Relaxed structures from a DFT study of Li on Ga's site next to interstitial Be in GaN (P63mc)

They can include metastable forms and reference structures, such as a clean host or a free molecule. Learned potentials proposed many of the starting structures, and made any amorphous part.

A periodic cell (BeGa77LiN78), relaxed in HSE06:
157
Lattice="11.1438 -2.7574 5.1846 -1.592 -8.2721 10.3692 6.3679 -5.5148 -10.3692" pbc="T T T"
N 7.933 -6.416 -8.438
Ga 6.355 -7.351 -7.78
N 9.552 -7.493 -5.893
N 6.374 -7.357 -5.832
N 12.729 -7.356 -5.832
N 4.778 -4.599 -5.818
Ga 6.443 -9.195 -5.206
Ga 7.999 -6.5 -5.203
Ga 11.103 -6.501 -5.198
Ga 4.789 -6.439 -5.182
Li 9.554 -9.19 -4.605
N 6.385 -9.201 -3.242
N 12.717 -9.199 -3.236
N 15.91 -9.191 -3.231
N 4.787 -6.436 -3.222
N 7.978 -6.447 -3.24
N 11.128 -6.447 -3.235
N 3.189 -3.675 -3.219
N 6.368 -3.681 -3.222
N 9.552 -9.192 -2.856
Ga 4.788 -10.107 -2.601
Ga 14.314 -10.105 -2.595
Ga 6.387 -7.364 -2.601
Ga 12.721 -7.362 -2.59
Ga 15.911 -7.354 -2.589
Ga 4.777 -4.598 -2.584
Ga 7.965 -4.609 -2.604
Ga 7.955 -10.113 -2.517
Ga 11.149 -10.113 -2.512
Ga 9.554 -7.348 -2.512
N 6.367 -12.865 -0.646
N 4.772 -10.11 -0.641
N 7.929 -10.129 -0.564
N 11.182 -10.127 -0.56
N 14.338 -10.107 -0.635
N 3.184 -7.364 -0.64
N 6.377 -7.359 -0.641
N 12.738 -7.353 -0.629
N 9.558 -7.312 -0.56
N 4.769 -4.593 -0.612
N 7.965 -4.595 -0.647
N 11.159 -4.586 -0.635
N 3.18 -1.846 -0.612
Ga 7.956 -11.96 0.024
Ga 11.158 -11.959 0.023
Ga 4.772 -11.948 -0.003
Ga 14.348 -11.948 -0.005
Ga 6.355 -9.194 0.025
Ga 9.554 -9.191 -0.025
Ga 12.754 -9.188 0.031
Ga 4.78 -6.453 -0.02
Ga 7.955 -6.424 0.023
Ga 11.159 -6.42 0.03
Ga 14.331 -6.434 0.004
Ga 3.183 -3.678 0.034
Ga 6.384 -3.668 -0.023
Ga 1.571 -0.91 -0.02
N 9.572 -14.689 1.929
N 1.582 -6.467 1.93
N 4.779 -6.464 1.931
N 6.395 -3.667 1.928
N 7.958 -11.962 1.975
N 11.149 -11.957 1.974
N 14.333 -11.952 1.951
N 4.767 -11.947 1.956
N 3.178 -9.198 1.956
N 6.358 -9.195 1.977
N 9.55 -9.194 1.955
N 12.747 -9.184 1.985
N 7.949 -6.429 1.973
N 11.156 -6.43 1.984
N 9.556 -3.675 1.951
N 3.182 -3.678 2.075
Ga 1.492 -4.654 2.529
Ga 4.872 -4.652 2.532
Ga 3.182 -1.728 2.532
Ga 6.354 -12.858 2.603
Ga 9.559 -12.861 2.607
Ga 12.744 -12.871 2.598
Ga 4.767 -10.114 2.605
Ga 7.962 -10.113 2.591
Ga 11.14 -10.11 2.586
Ga 14.338 -10.117 2.592
Ga 3.181 -7.363 2.591
Ga 6.37 -7.365 2.608
Ga 9.549 -7.358 2.585
Ga 12.746 -7.348 2.615
Ga 7.974 -4.592 2.6
Ga 11.147 -4.587 2.592
Ga 6.374 -1.835 2.589
Be 3.181 -3.68 3.928
N 14.322 -15.624 4.546
N 11.13 -10.126 4.544
N 3.185 -7.352 4.539
N 9.534 -7.355 4.543
N 11.123 -4.59 4.544
N 1.712 -4.527 4.473
N 4.654 -4.527 4.476
N 6.374 -12.903 4.554
N 9.536 -12.906 4.557
N 12.731 -12.875 4.551
N 1.596 -10.109 4.551
N 4.774 -10.12 4.558
N 7.949 -10.114 4.55
N 12.739 -7.351 4.583
N 6.339 -7.329 4.557
N 7.92 -4.586 4.551
Ga 12.723 -14.714 5.188
Ga 4.783 -11.966 5.191
Ga 7.955 -11.96 5.185
Ga 11.129 -11.971 5.185
Ga 14.323 -11.96 5.186
Ga 3.184 -9.186 5.19
Ga 6.358 -9.18 5.184
Ga 9.543 -9.196 5.181
Ga 12.727 -9.216 5.165
Ga 1.629 -6.369 5.163
Ga 4.737 -6.369 5.169
Ga 7.942 -6.427 5.184
Ga 11.119 -6.429 5.164
Ga 6.289 -3.678 5.169
Ga 9.523 -3.672 5.186
N 12.726 -14.713 7.143
N 7.96 -11.951 7.139
N 11.138 -11.96 7.14
N 3.182 -9.184 7.147
N 6.368 -9.188 7.137
N 9.55 -9.192 7.137
N 1.594 -6.413 7.126
N 4.773 -6.414 7.132
N 7.951 -6.431 7.14
N 11.111 -6.426 7.114
Ga 9.548 -12.882 7.773
Ga 12.73 -12.876 7.78
Ga 1.595 -10.11 7.785
Ga 4.779 -10.108 7.768
Ga 7.957 -10.113 7.773
Ga 11.131 -10.129 7.778
Ga 9.531 -7.354 7.777
Ga 0.01 -7.341 7.765
Ga 3.183 -7.333 7.769
Ga 6.356 -7.346 7.77
N 4.783 -10.105 9.721
N 7.971 -10.108 9.729
N 11.17 -10.084 9.731
N 6.381 -7.354 9.729
N 3.187 -7.343 9.728
N 9.588 -7.346 9.729
Ga 3.196 -9.179 10.346
Ga 7.968 -11.948 10.363
Ga 11.158 -11.93 10.37
Ga 6.38 -9.189 10.364
Ga 9.566 -9.184 10.365
N 11.151 -11.944 12.329
N 6.372 -9.192 12.32
N 9.554 -9.19 12.32
Ga 7.964 -10.108 12.96

A periodic cell (BeGa77LiN78, charge +1, net moment 1 μB), relaxed in HSE06:
157
Lattice="11.1438 -2.7574 5.1846 -1.592 -8.2721 10.3692 6.3679 -5.5148 -10.3692" pbc="T T T"
N 7.969 -6.428 -8.41
Ga 6.387 -7.356 -7.749
N 6.377 -7.352 -5.806
N 9.56 -7.351 -5.82
N 12.749 -7.358 -5.828
N 4.777 -4.59 -5.805
Ga 6.366 -9.194 -5.183
Ga 9.534 -9.188 -5.183
Ga 4.777 -6.434 -5.186
Ga 7.969 -6.43 -5.176
Ga 11.152 -6.428 -5.184
N 15.983 -9.154 -3.258
N 6.37 -9.196 -3.232
N 9.56 -9.194 -3.232
N 12.749 -9.187 -3.241
N 4.77 -6.436 -3.235
N 7.963 -6.435 -3.221
N 11.151 -6.433 -3.23
N 3.175 -3.673 -3.229
N 6.367 -3.675 -3.22
Ga 4.775 -10.099 -2.598
Ga 7.966 -10.109 -2.592
Ga 11.154 -10.113 -2.592
Ga 14.372 -10.085 -2.641
Ga 6.362 -7.356 -2.606
Ga 9.561 -7.356 -2.599
Ga 12.74 -7.349 -2.587
Ga 15.924 -7.336 -2.563
Ga 4.766 -4.598 -2.605
Ga 7.961 -4.595 -2.591
N 14.341 -10.102 -0.673
N 6.349 -7.366 -0.654
N 4.749 -4.6 -0.652
N 6.382 -12.857 -0.634
N 4.765 -10.118 -0.644
N 7.964 -10.107 -0.639
N 11.153 -10.112 -0.641
N 3.168 -7.351 -0.639
N 9.562 -7.358 -0.645
N 12.734 -7.35 -0.635
N 7.949 -4.6 -0.622
N 11.138 -4.593 -0.625
N 3.174 -1.835 -0.641
Ga 7.951 -6.469 -0.051
Ga 6.331 -3.666 -0.05
Ga 4.793 -11.938 0.004
Ga 7.973 -11.941 0.005
Ga 11.15 -11.949 0.001
Ga 14.329 -11.937 -0.01
Ga 6.365 -9.201 -0.006
Ga 9.56 -9.196 -0.002
Ga 12.747 -9.192 -0.01
Ga 4.763 -6.438 -0.011
Ga 11.144 -6.433 0.003
Ga 14.324 -6.431 0.004
Ga 3.163 -3.675 -0.003
Ga 9.548 -3.678 -0.003
Ga 1.609 -0.905 0.005
N 14.326 -11.946 1.948
N 6.363 -9.209 1.947
N 12.736 -9.188 1.949
N 7.939 -6.497 1.906
N 4.767 -6.438 1.946
N 3.164 -3.671 1.949
N 6.304 -3.664 1.907
N 9.555 -14.704 1.954
N 11.15 -11.953 1.956
N 4.783 -11.948 1.958
N 7.967 -11.948 1.957
N 3.182 -9.194 1.956
N 9.556 -9.194 1.953
N 1.585 -6.431 1.953
N 11.139 -6.423 1.97
N 9.514 -3.698 1.99
Ga 7.838 -4.667 2.374
Ga 6.377 -12.862 2.602
Ga 9.557 -12.866 2.595
Ga 12.739 -12.866 2.6
Ga 4.772 -10.113 2.595
Ga 7.963 -10.112 2.592
Ga 11.148 -10.114 2.591
Ga 14.323 -10.109 2.592
Ga 3.173 -7.356 2.588
Ga 6.341 -7.384 2.579
Ga 9.551 -7.362 2.589
Ga 12.732 -7.355 2.598
Ga 1.58 -4.596 2.591
Ga 4.735 -4.603 2.58
Ga 11.182 -4.6 2.602
Ga 3.189 -1.836 2.595
Ga 6.365 -1.835 2.589
Li 9.312 -3.813 3.883
N 7.712 -4.741 4.401
N 9.559 -12.868 4.549
N 4.772 -10.115 4.549
N 7.964 -10.109 4.548
N 11.148 -10.12 4.546
N 3.177 -7.356 4.542
N 6.347 -7.375 4.534
N 9.551 -7.347 4.542
N 1.586 -4.597 4.545
N 4.75 -4.604 4.534
N 14.369 -15.783 4.626
N 6.373 -12.865 4.555
N 12.751 -12.91 4.554
N 1.588 -10.109 4.55
N 12.698 -7.321 4.552
N 11.027 -4.48 4.627
Ga 12.775 -14.763 5.206
Ga 11.158 -11.964 5.187
Ga 14.319 -11.95 5.187
Ga 4.78 -11.95 5.195
Ga 7.968 -11.948 5.189
Ga 3.181 -9.192 5.183
Ga 6.365 -9.211 5.188
Ga 9.561 -9.198 5.185
Ga 12.722 -9.175 5.184
Ga 7.946 -6.503 5.193
Ga 1.59 -6.434 5.183
Ga 4.764 -6.442 5.182
Ga 11.107 -6.373 5.204
Ga 6.305 -3.654 5.194
Be 10.095 -3.362 5.59
N 11.144 -11.95 7.142
N 7.961 -11.949 7.147
N 3.183 -9.187 7.137
N 6.373 -9.187 7.141
N 9.55 -9.189 7.14
N 1.596 -6.432 7.137
N 4.781 -6.433 7.133
N 7.966 -6.424 7.127
N 12.742 -14.709 7.152
N 11.137 -6.425 7.15
Ga 9.553 -12.867 7.78
Ga 12.734 -12.867 7.779
Ga 1.6 -10.11 7.774
Ga 4.777 -10.101 7.771
Ga 7.961 -10.11 7.78
Ga 11.142 -10.111 7.777
Ga 9.553 -7.353 7.78
Ga 0.013 -7.343 7.784
Ga 3.188 -7.349 7.777
Ga 6.37 -7.346 7.778
N 4.773 -10.098 9.726
N 7.959 -10.115 9.743
N 11.14 -10.11 9.735
N 6.373 -7.353 9.731
N 9.549 -7.354 9.733
N 3.189 -7.349 9.731
Ga 11.144 -11.946 10.368
Ga 3.181 -9.183 10.369
Ga 6.37 -9.189 10.371
Ga 9.552 -9.19 10.368
N 11.143 -11.942 12.333
N 6.377 -9.198 12.338
N 9.556 -9.192 12.331
Ga 7.975 -10.074 12.971

A periodic cell (BeGa77LiN78), relaxed in HSE06:
157
Lattice="11.1438 -2.7574 5.1846 -1.592 -8.2721 10.3692 6.3679 -5.5148 -10.3692" pbc="T T T"
N 7.973 -6.428 -8.409
Ga 6.388 -7.353 -7.75
N 6.377 -7.354 -5.805
N 9.558 -7.352 -5.821
N 12.747 -7.364 -5.831
N 4.776 -4.589 -5.804
Ga 6.363 -9.196 -5.186
Ga 4.775 -6.435 -5.191
Ga 7.97 -6.432 -5.179
Ga 11.159 -6.442 -5.188
N 12.749 -9.191 -3.252
N 6.368 -9.197 -3.233
N 9.556 -9.194 -3.233
N 15.985 -9.154 -3.229
N 4.77 -6.437 -3.238
N 7.962 -6.436 -3.225
N 11.15 -6.434 -3.232
N 3.174 -3.674 -3.23
N 6.366 -3.676 -3.223
Ga 14.367 -10.088 -2.653
Ga 4.774 -10.102 -2.597
Ga 7.965 -10.109 -2.595
Ga 11.159 -10.11 -2.606
Ga 6.362 -7.356 -2.606
Ga 9.56 -7.357 -2.6
Ga 12.74 -7.36 -2.6
Ga 15.928 -7.337 -2.565
Ga 4.766 -4.599 -2.604
Ga 7.96 -4.596 -2.592
N 14.338 -10.104 -0.672
N 6.349 -7.364 -0.656
N 4.75 -4.6 -0.654
N 6.385 -12.856 -0.636
N 4.767 -10.12 -0.643
N 7.963 -10.107 -0.641
N 11.151 -10.112 -0.647
N 3.167 -7.353 -0.64
N 9.558 -7.356 -0.647
N 12.733 -7.352 -0.641
N 7.947 -4.601 -0.634
N 11.134 -4.593 -0.628
N 3.174 -1.834 -0.64
Ga 4.786 -11.951 0.003
Ga 7.972 -11.942 0.002
Ga 11.151 -11.949 -0.005
Ga 14.327 -11.939 -0.015
Ga 6.363 -9.199 -0.006
Ga 9.559 -9.194 -0.006
Ga 12.745 -9.194 -0.015
Ga 7.949 -6.459 -0.037
Ga 4.764 -6.438 -0.008
Ga 11.142 -6.434 -0.001
Ga 14.321 -6.432 0.001
Ga 3.163 -3.675 -0.004
Ga 6.338 -3.673 -0.036
Ga 9.537 -3.685 0.015
Ga 1.595 -0.906 0.004
N 14.325 -11.948 1.946
N 6.362 -9.21 1.945
N 9.556 -9.194 1.95
N 12.735 -9.189 1.946
N 7.936 -6.496 1.903
N 4.766 -6.439 1.945
N 3.161 -3.673 1.947
N 6.303 -3.667 1.903
N 9.557 -14.705 1.951
N 11.15 -11.952 1.952
N 4.785 -11.945 1.96
N 7.968 -11.948 1.956
N 3.181 -9.194 1.954
N 1.584 -6.432 1.951
N 11.139 -6.425 1.964
N 9.512 -3.7 1.983
Ga 7.801 -4.688 2.511
Ga 6.377 -12.863 2.599
Ga 9.558 -12.869 2.593
Ga 12.738 -12.87 2.598
Ga 4.774 -10.113 2.595
Ga 7.963 -10.111 2.591
Ga 11.146 -10.113 2.59
Ga 14.322 -10.11 2.59
Ga 3.174 -7.355 2.587
Ga 6.345 -7.382 2.589
Ga 9.543 -7.356 2.59
Ga 12.729 -7.355 2.597
Ga 1.576 -4.594 2.589
Ga 4.738 -4.6 2.589
Ga 11.173 -4.598 2.598
Ga 3.19 -1.837 2.594
Ga 6.367 -1.846 2.59
Li 9.345 -3.796 3.861
N 7.842 -4.666 4.439
N 9.558 -12.873 4.547
N 1.586 -10.11 4.547
N 4.771 -10.118 4.549
N 7.963 -10.113 4.545
N 11.144 -10.121 4.545
N 3.175 -7.357 4.541
N 6.35 -7.383 4.538
N 9.547 -7.347 4.539
N 1.581 -4.597 4.544
N 4.743 -4.599 4.538
N 14.377 -15.771 4.624
N 6.372 -12.866 4.553
N 12.75 -12.91 4.552
N 12.698 -7.323 4.55
N 11.042 -4.481 4.625
Ga 12.774 -14.775 5.195
Ga 11.156 -11.966 5.184
Ga 14.32 -11.954 5.185
Ga 4.779 -11.949 5.193
Ga 7.969 -11.95 5.186
Ga 3.181 -9.192 5.18
Ga 6.366 -9.2 5.184
Ga 9.553 -9.186 5.18
Ga 12.719 -9.175 5.181
Ga 1.59 -6.434 5.18
Ga 4.774 -6.436 5.17
Ga 7.943 -6.414 5.151
Ga 11.098 -6.369 5.194
Ga 3.175 -3.679 5.182
Ga 6.38 -3.704 5.151
Be 9.989 -3.424 5.582
N 12.743 -14.711 7.148
N 7.96 -11.951 7.142
N 11.142 -11.951 7.14
N 3.183 -9.189 7.136
N 6.372 -9.191 7.14
N 9.549 -9.191 7.138
N 1.595 -6.433 7.135
N 4.779 -6.435 7.129
N 7.963 -6.424 7.117
N 11.135 -6.424 7.146
Ga 9.551 -12.87 7.779
Ga 12.733 -12.872 7.775
Ga 1.598 -10.11 7.775
Ga 4.778 -10.103 7.771
Ga 7.96 -10.112 7.779
Ga 11.139 -10.111 7.773
Ga 0.01 -7.345 7.783
Ga 3.19 -7.349 7.772
Ga 6.376 -7.344 7.764
Ga 9.543 -7.347 7.768
N 4.772 -10.102 9.724
N 7.957 -10.12 9.741
N 11.139 -10.111 9.732
N 3.19 -7.35 9.728
N 6.372 -7.355 9.725
N 9.547 -7.355 9.727
Ga 11.14 -11.947 10.366
Ga 3.181 -9.187 10.368
Ga 6.368 -9.191 10.367
Ga 9.548 -9.191 10.364
N 11.145 -11.943 12.329
N 6.376 -9.198 12.332
N 9.556 -9.191 12.327
Ga 7.973 -10.084 12.966
